First-principles data

Within r²SCAN+DMFT at 600 K, paramagnetic, BaMnO4 (Pnma) (double counting: following, kelvin: 600) is found to have a DMFT bandgap E<sub>g</sub> in the PM phase of 0.0 eV, a largest long-lived local moment along one axis in paramagnetic DMFT of 0.87 μB and a largest DMFT instantaneous local moment m<sub>inst</sub> along the spin quantisation axis of 1.88 μB. Within r²SCAN+DMFT at 600 K, paramagnetic, MgIrO<sub>4</sub> (No. 14) (double counting: following, kelvin: 600) is found to have a DMFT bandgap E<sub>g</sub> in the PM phase of 0.0 eV and a largest long-lived local moment along one axis in paramagnetic DMFT of 0.53 μB.